At the DFT-PBE level, NaLiNb2O6 (R3) (at 4.5 GPa) shows a calculated smallest direct gap of 3.257 eV.
According to DFT-HSE06, Li2ScBiS4 (C2/m) has a calculated smallest direct gap of 2.770 eV.
At the PBE0 level, Na6NP (P-6m2) shows a calculated smallest direct gap of 0.963 eV.
At the DFT-PBEsol level, PbMg5S3Se3 (Cm) shows a calculated smallest direct gap of 2.507 eV.
According to B3LYP, BiScO3 (P3m1) has a calculated smallest direct gap of 2.704 eV.
According to PW91, HgNCl (P21/c) (at 4 GPa) has a calculated smallest direct gap of 1.554 eV.
According to HSEsol, Sn3GeO8 (R-3) has a calculated smallest direct gap of 2.515 eV.
According to PBE0@PBE, SrCaZr2O6 (Imm2) has a calculated smallest direct gap of 6.434 eV.